DFT results

Q: What does LAK give for WCoNi2Al4 (P4/mmm)?
A: The magnetization M is 0.24 μB/atom.

Q: What does mTASK give for Cs2KVBr6 (Fm-3m) (spins ferromagnetic)?
A: The magnetization M is 0.20 μB/atom.

Q: What does HSE give for SmSF (P4/nmm) (at 16 GPa)?
A: The magnetization M is 1.67 μB/atom.

Q: What does r²SCANh give for ErAsO4 (I41/a) (on the lattice of GdAsO4)?
A: The magnetization M is 0.50 μB/atom.